Calculations on the reaction [C4H9O3P]H* + Hf(NMe2)4 → [C4H9O3P]Hf(NMe2)3* + HNMe2 (Hf(NMe2)4 = tetrakis(dimethylamido)hafnium) at a full inhibitor layer of butylphosphonic acid (bound by BuPO3H2 + OH* → PC4H10O3* + H2O; 3.3 per nm²), less one molecule per cell, on amorphous HfO2 surface bearing 6.7 OH groups per nm² (1.19 nm² periodic slab, gas held at 10 Pa) with transition-state theory on r²SCAN+rVV10 (remark: not checked against measurements; from a constrained structure, not a true saddle; one patch of a glass that a learned potential made; the top may be a constrained point on the way into the layer; the true top may be higher; with estimated vibrations) yield a log10 of the net rate per site in s⁻¹ at 150 °C, for this reaction in the absence of competing ones of -0.3, a log10 of the net rate per site in s⁻¹ at 250 °C, for this reaction in the absence of competing ones of -1.5 and a log10 of the net rate per site in s⁻¹ at 350 °C, for this reaction in the absence of competing ones of -2.3. With transition-state theory on rev-vdW-DF2//r²SCAN+rVV10, we obtain for the reaction MoO2Br2 → MoO2Br* + Br* at a full inhibitor layer of (dimethylamino)trimethylsilane (bound by SiMe3(NMe2) → SiC5H14N* + ½ H2; 2.0 per nm²), less one molecule per cell, on pristine Mo(110) (1.54 nm² periodic slab, gas held at 10 Pa) (remark: not checked against measurements; an upper limit; other bonds change too; with estimated vibrations) a log10 of the net rate per site in s⁻¹ at 250 °C, for this reaction in the absence of competing ones of 4.1, a log10 of the net rate per site in s⁻¹ at 400 °C, for this reaction in the absence of competing ones of 4.1 and a log10 of the net rate per site in s⁻¹ at 550 °C, for this reaction in the absence of competing ones of 4.0. With transition-state theory on rev-vdW-DF2//r²SCAN+rVV10, we obtain for the reaction AlMe2(OiPr) → AlC5H13O(H)* (in which the surface's O-H bond parts, with what it took from the surface in brackets; AlMe2(OiPr) = isopropoxodimethylaluminium) on amorphous Al2O3 surface bearing 7.2 OH groups per nm² (1.11 nm² periodic slab, gas held at 10 Pa) (remark: this method missed its lab check on sticking probabilities; includes a surface proton's move; no saddle was found; one patch of a glass that a learned potential made; the product can fall back, so it assumes a further step that takes 1 s; the slab has a lower form) a log10 of the net rate per site in s⁻¹ at 150 °C, for this reaction in the absence of competing ones of 0.2, a log10 of the net rate per site in s⁻¹ at 250 °C, for this reaction in the absence of competing ones of 0.3, a log10 of the net rate per site in s⁻¹ at 350 °C, for this reaction in the absence of competing ones of 0.2 and a log10 of the net rate per site in s⁻¹ at 450 °C, for this reaction in the absence of competing ones of -1.5. With transition-state theory on r²SCAN+rVV10, we obtain for the reaction Hf(OiPr)4 → C12H27HfO4* + H* (by C-H scission; Hf(OiPr)4 = tetraisopropoxohafnium) at a full inhibitor layer of aniline (bound by aniline → C6H6N* + ½ H2; 5.4 per nm²), less one molecule per cell, on pristine Cu(111) (1.48 nm² periodic slab, gas held at 10 Pa) (remark: not checked against measurements; assumes that the H is carried off; with estimated vibrations) a log10 of the net rate per site in s⁻¹ at 150 °C, for this reaction in the absence of competing ones of -12.5, a log10 of the net rate per site in s⁻¹ at 250 °C, for this reaction in the absence of competing ones of -10.9 and a log10 of the net rate per site in s⁻¹ at 350 °C, for this reaction in the absence of competing ones of -9.8. Calculations on the reaction [C2H3O2]* + HfCpCl3 → Cl* + [C2H3O2]Hf(C5H5)Cl2 (HfCpCl3 = trichloro(cyclopentadienyl)hafnium) at a full inhibitor layer of acetic acid (bound by AcOH + OH* → C2H3O2* + H2O; 3.4 per nm²), less one molecule per cell, on amorphous SiO2 surface bearing 4.1 OH groups per nm² (1.45 nm² periodic slab, gas held at 10 Pa) with transition-state theory on HSE06-D3(BJ)//r²SCAN+rVV10 (remark: not checked against measurements; an unconfirmed saddle; one patch of a glass that a learned potential made; the slab has a lower form; with estimated vibrations) yield a log10 of the net rate per site in s⁻¹ at 150 °C, for this reaction in the absence of competing ones of -3.8, a log10 of the net rate per site in s⁻¹ at 250 °C, for this reaction in the absence of competing ones of -3.2 and a log10 of the net rate per site in s⁻¹ at 350 °C, for this reaction in the absence of competing ones of -2.8. With transition-state theory on optB88-vdW//r²SCAN+rVV10, we obtain for the reaction tBuCOOH → O2CtBu* + H* (by O-H scission, with the H going to the surface's N; tBuCOOH = pivalic acid) on bare TiN(100) surface (1.16 nm² periodic slab, gas held at 10 Pa) (remark: r2SCAN+rVV10 missed its lab check on sticking probabilities; no saddle was found; the product can fall back, so it assumes a further step that takes 1 s) a log10 of the net rate per site in s⁻¹ at 150 °C, for this reaction in the absence of competing ones of 4.4, a log10 of the net rate per site in s⁻¹ at 250 °C, for this reaction in the absence of competing ones of 3.6, a log10 of the net rate per site in s⁻¹ at 350 °C, for this reaction in the absence of competing ones of 0.9 and a log10 of the net rate per site in s⁻¹ at 450 °C, for this reaction in the absence of competing ones of -1.1. With transition-state theory on rev-vdW-DF2//r²SCAN+rVV10, we obtain for the reaction C2H3O2* + NH3 → AcOH + NH2* at a full inhibitor layer of acetic acid (bound by AcOH → C2H3O2* + ½ H2; 7.6 per nm²) on bare Ru(0001) (1.57 nm² cell, gas at 10 Pa) (remark: r2SCAN+rVV10 missed its lab check on layers' densities and losses; includes a rearrangement of the surface) a log10 of the net rate per site in s⁻¹ at 150 °C, for this reaction in the absence of competing ones of -11.0, a log10 of the net rate per site in s⁻¹ at 250 °C, for this reaction in the absence of competing ones of -8.7, a log10 of the net rate per site in s⁻¹ at 350 °C, for this reaction in the absence of competing ones of -7.2 and a log10 of the net rate per site in s⁻¹ at 450 °C, for this reaction in the absence of competing ones of -6.1. Calculations on the reaction Ru(tmm)(CO)3 → Ru(tmm)(CO)2* + CO (Ru(tmm)(CO)3 = tricarbonyl(trimethylenemethane)ruthenium) at a full inhibitor layer of butanal (bound by butanal → C4H8O*; 0.9 per nm²) on amorphous Si3N4 with 4.3 NH2 and 4.3 NH per nm² (1.16 nm² cell, gas at 10 Pa) with transition-state theory on ωB97M-V//r²SCAN+rVV10 (remark: not checked against measurements; an unconfirmed saddle; its edge-sharing tetrahedra may be unusually reactive; one patch of a glass that a learned potential made; the slab has a lower form; with estimated vibrations) yield a log10 of the net rate per site in s⁻¹ at 150 °C, for this reaction in the absence of competing ones of -10.9, a log10 of the net rate per site in s⁻¹ at 250 °C, for this reaction in the absence of competing ones of -8.9 and a log10 of the net rate per site in s⁻¹ at 350 °C, for this reaction in the absence of competing ones of -7.5. Calculations on the reaction MoCl5 → MoCl4* + Cl* at a full inhibitor layer of 2,2,6,6-tetramethyl-3,5-heptanedione (enol) (bound by Hthd → C11H19O2* + ½ H2; 1.3 per nm²), less one molecule per cell, on pristine W(110) (1.48 nm² periodic slab, gas held at 10 Pa) with transition-state theory on optB88-vdW//r²SCAN+rVV10 (remark: not checked against measurements; an unconfirmed saddle; other bonds change too; with estimated vibrations) yield a log10 of the net rate per site in s⁻¹ at 250 °C, for this reaction in the absence of competing ones of 4.1, a log10 of the net rate per site in s⁻¹ at 400 °C, for this reaction in the absence of competing ones of 4.1 and a log10 of the net rate per site in s⁻¹ at 550 °C, for this reaction in the absence of competing ones of 4.0. Calculations on the reaction [C2H5O]* + Ru(tmm)(CO)3 → [C2H5O]Ru(tmm)(CO)2* + CO (Ru(tmm)(CO)3 = tricarbonyl(trimethylenemethane)ruthenium) at a full inhibitor layer of ethanol (bound by EtOH + OH* → C2H5O* + H2O; 4.7 per nm²) on amorphous Ta2O5 surface bearing 4.7 OH groups per nm² (1.27 nm² periodic slab, gas held at 10 Pa) with transition-state theory on rev-vdW-DF2//r²SCAN+rVV10 (remark: not checked against measurements; from a constrained structure, not a true saddle; one patch of a glass that a learned potential made; the slab has a lower form; the true top may be higher; with estimated vibrations) yield a log10 of the net rate per site in s⁻¹ at 150 °C, for this reaction in the absence of competing ones of -22.8, a log10 of the net rate per site in s⁻¹ at 250 °C, for this reaction in the absence of competing ones of -18.6 and a log10 of the net rate per site in s⁻¹ at 350 °C, for this reaction in the absence of competing ones of -15.7. With transition-state theory on ωB97M-V//r²SCAN+rVV10, we obtain for the reaction Si-H* + SiCl4 → Si-Cl* + SiHCl3 on Si(100)-(2×1), with one H on each dimer atom (1.18 nm² cell, gas at 10 Pa) (remark: r2SCAN+rVV10 missed its lab check on sticking probabilities) a log10 of the net rate per site in s⁻¹ at 150 °C, for this reaction in the absence of competing ones of -16.9, a log10 of the net rate per site in s⁻¹ at 250 °C, for this reaction in the absence of competing ones of -13.6, a log10 of the net rate per site in s⁻¹ at 350 °C, for this reaction in the absence of competing ones of -11.3 and a log10 of the net rate per site in s⁻¹ at 450 °C, for this reaction in the absence of competing ones of -9.7.